Calculated properties

## gas-phase ion-pair formation e⁻ + In(CH2tBu)Cl2 → InCl2⁻ + CH2tBu⁺ (rearranged) + e⁻
PBE0-D3(BJ)//ωB97X-D3(BJ) results
remark: not checked against measurements
thermochemical threshold energy at 0 K: 5.75 eV

## polar orthorhombic ZrO2 whose cation sites are 12.5% La and 6.25% Ge, with 3.12% of the O sites vacant to compensate, zero pressure, one Zr26La4Ge2O62 SQS
DFT-PBEsol results
remark: the polar phase is strongly distorted; a more distorted form of the stress-free polar phase is lower
mean static permittivity (at fixed strain): 28.3
static permittivity along the long axis a (at fixed strain): 24.1
static permittivity along b (at fixed strain): 29.4
static permittivity along the polar axis c (at fixed strain): 31.3

## 4H-SiC [P63mc], F on C's site, 4H polytype, hexagonal (h) C site, neutral, 1 unpaired electron, F relaxed off the site, 1e20 defects/cm³
r2SCAN + T-matrix and Boltzmann transport results
remark: this method missed its lab check; leaves out scattering by the defect's spin or reorientation; rough, as a distortion around the defect is nearly unstable
mean phonon-defect scattering rate from the mass change alone (2 THz): 0.0044 ns⁻¹
mean phonon-defect scattering rate from the mass change alone (3 THz): 0.023 ns⁻¹
mean phonon-defect scattering rate from the mass change alone (4 THz): 0.075 ns⁻¹
mean phonon-defect scattering rate from the mass change alone (6 THz): 0.44 ns⁻¹
mean phonon-defect scattering rate from the mass change alone (8 THz): 2.4 ns⁻¹
mean phonon-defect scattering rate from the mass change alone (12 THz): 2.5 ns⁻¹

## gaseous SiH2(C2H4)⁺, doublet, cation of: (ethylene)dihydridosilicon
ωB97X-D3(BJ) results
Hirshfeld charge on the Si atom: 0.60 e
Hirshfeld charge on each lone H on the central Si: 0.01 e
Hirshfeld charge on the ethylene ligand: 0.38 e
Hirshfeld spin population on the Si atom: 0.45
Hirshfeld spin population on each lone H on the central Si: 0.01
Hirshfeld spin population on the ethylene ligand: 0.54

## the reaction Al(N(CH3)2)(MeCp)* → Al(N(CH3)2)* + (MeCp)* on Al/Sc-terminated Al3Sc(111)
rev-vdW-DF2 results
remark: this method missed its lab check; the surface itself rearranges
activation barrier from the adsorbed reactant: 0.32 eV

## La7Pd3 [No. 186], crystal structure from r2SCAN
DFT-PBEsol results
product ρλ of resistivity and mean free path (constant mean free path, along a): 38.8 ×10⁻¹⁶ Ω m²
product ρλ of resistivity and mean free path (constant mean free path, along c): 21.4 ×10⁻¹⁶ Ω m²
product ρλ of resistivity and mean free path (constant mean free path, from the conductivity's mean over directions): 30.5 ×10⁻¹⁶ Ω m²

## W(110), with half a layer of O in threefold hollows (2×1), reaction Hf(NMe2)4 → Hf(NMe2)3* + NMe2* (Hf(NMe2)4 = tetrakis(dimethylamido)hafnium), 1.13 nm² cell, gas at 10 Pa
transition-state theory on r2SCAN+rVV10 results
remark: this method missed its lab check on sticking probabilities; no saddle was found; the adsorbed molecule has a nearly broken bond
log10 of the forward rate per site in s⁻¹, ignoring the reverse reaction (250 °C): 4.1

## the gas-phase silylation MoO2F2 + Si2H6 → MoO2(SiH3)F + SiH3F
ωB97X-D3(BJ) results
activation entropy at 298 K and 1 bar (from separated reactants, singlet path): -167.9 J/(mol K)
zero-point contribution to the activation enthalpy (from separated reactants, singlet path): 7.1 kJ/mol

## removal of PF3 from gaseous W(CO)4(PF3) to leave W(CO)4
B2GP-PLYP-D3(BJ)//ωB97X-D3(BJ) results
remark: not checked against measurements
bond dissociation energy at 0 K: 1.93 eV

## single gas-phase pair of neutral Sr and Pb atoms, lowest state found, head-on (180° c.m. scattering), c.m. energies
scalar-relativistic PBE0 results
remark: not checked against measurements
distance of closest approach (at 300 eV): 0.988 Å
distance of closest approach (at 1000 eV): 0.733 Å
distance of closest approach (at 3000 eV): 0.531 Å

## aqueous reaction Si(NH2)3-NHSiH3 + HF2⁻ (Si–N scission, SiN_x cluster model), 3 additional explicit water molecules, 1 M etchant, associative pathway, not the lowest path found
DLPNO-CCSD(T)/CBS//B3LYP-D4 plus ωB97M-V/SMD solvation results
remark: this method missed its lab check; ωB97M-V's Si-N barriers are far below those from measured etch rates
Gibbs energy barrier at 25 °C (largest rise from the reactants or any minimum reached first): 78.6 kJ/mol

## otherwise hydrogen-terminated Si(001) 2x1 surface, reaction Cl* + H* → HCl(g) (recombinative desorption; both atoms leave one Ge atom) with both atoms from the first of two neighbouring top atoms that aren't dimerised (GeH-Cl and GeH-H), surface cell area 2.36 nm²
ωB97M-V//r2SCAN+rVV10 results
remark: r2SCAN+rVV10 missed its lab check on barriers
activation barrier: 2.19 eV
reverse barrier (from the adsorbed products): 0.79 eV

## pristine (100) surface of TiN, reaction [C4H10N]* + Ru(tmm)(CO)3 → [C4H10N]Ru(tmm)(CO)2* + CO (Ru(tmm)(CO)3 = tricarbonyl(trimethylenemethane)ruthenium) at a full inhibitor layer of butylamine (bound by BuNH2 → C4H10N* + ½ H2; 5.6 per nm²), cell footprint 1.78 nm², gas pressure set to 10 Pa
transition-state theory on r2SCAN+rVV10 results
remark: not checked against measurements; from a constrained structure, not a true saddle; its electronic state is in doubt; the final products' energy is unknown; with estimated vibrations
log10 of the net rate per site in s⁻¹, ignoring competing reactions (150 °C): -42.4
log10 of the net rate per site in s⁻¹, ignoring competing reactions (250 °C): -34.8
log10 of the net rate per site in s⁻¹, ignoring competing reactions (350 °C): -29.6

## the gas-phase reaction CH3N(CH3)CHO → CH3N(CH3)CO + H
a collision-limit estimate on ωB97M-V//PBE0-D3(BJ) with Lindemann falloff results
remark: not checked against measurements
log10 of an upper bound on the rate constant in s⁻¹ (300 °C, in 100 Pa of N2): -18.9

## Zr3Al [No. 221], Vac_Al center
RPBE + defect scattering theory results
remark: not checked against measurements
residual resistivity in the dilute limit: 5.13 μΩ cm per at.%

## NH2/NH-terminated β-Si3N4(0001) with 6.0 NH2 nm⁻² and 6.0 NH nm⁻², F atom (in F4H2NW; bonded to W; accepting an H bond from N; one of 3 alike) of the adsorbed product of the step N-WF5* + NH3 → N-WF4(NH2)* + HF (earlier: WF6 binds at N-H and loses F as HF), adsorbate coverage of 0.67 per nm²
r2SCAN ΔSCF on r2SCAN+rVV10 geometries results
remark: its lab check passed, but had no case like this; the product may have lower forms
core-level F 1s binding energy (from the vacuum level of the adsorbate-free surface, calibrated to one measured line): 688.20 eV

## RhSi [No. 62], Cl_Si center
PBEsol + defect scattering theory results
remark: not checked against measurements; only the initial slope, as a whole at.% may add far less
residual resistivity in the dilute limit (averaged over directions): 262 μΩ cm per at.%

## PF2/β-Mo2N(001) (mixed Mo/N termination)
r2SCAN+rVV10//rev-vdW-DF2 results
remark: the same calculation in rev-vdW-DF2 missed its lab check; some starts fell apart, so it may be short-lived
formation energy (against HF(g), PH3(g) and H2(g)): -2.68 eV

## bare (0001) surface of α-Al2O3, surface Al atom (bonded to 3 O, and to C of the adsorbate; 0.7 Å above the adsorbate-free surface's top heavy atom) beside reacted SiMe3F (split into C2H6FSi (on Al and O) and CH3 (on Al)), adsorbate coverage of 0.73 per nm²
r2SCAN on r2SCAN+rVV10 geometries results
remark: other products may be lower
Bader charge of Al (ground state): 2.43 e
Bader charge of Al (with the core hole, counting its charge): 2.78 e

## gaseous Ir(N2)⁻, anion of: (dinitrogen)iridium
ωB97M-V//ωB97X-D3(BJ) results
remark: a ground state's spin is unsure
ground-state spin multiplicity: 1

## Au [Fm-3m], vacancy of Au, in the lowest form on its migration path
RPBE results
remark: the same calculation in PBEsol missed its lab check
isotropic principal value of the elastic dipole (positive if it expands the crystal): -5.8 eV

## titanium-doped ZrO2 in the polar Pca2_1 phase, Ti on 6.25% of cation sites, (111)-oriented film at 0% epitaxial strain, biaxial, one Zr30Ti2O64 special quasirandom structure, uniform switching in which polar layers become spacers and vice versa
DFT-PBEsol results
remark: not checked against measurements
switching barrier: 38.5 meV per formula unit
energy of the reversed state relative to the start, with the dopants left in place: 0.0 meV per formula unit
spontaneous polarization (half the charge switched along c): 53.8 μC/cm²

## initially bare InP(110), after adsorbing 10.9 F per nm², 1.47 nm² cell
RPBE//r2SCAN+rVV10 results
remark: a rebuilt layer, which a real surface needn't reach; r2SCAN+rVV10 missed its lab check on level shifts
shift of the vacuum level from the unmodified surface (against the potential deep in the slab): 0.78 eV

## *CH3C(O)2N → *CH3C(O)N + *O over Cu(111)
RPBE//rev-vdW-DF2 results
activation barrier from the adsorbed reactant: 0.10 eV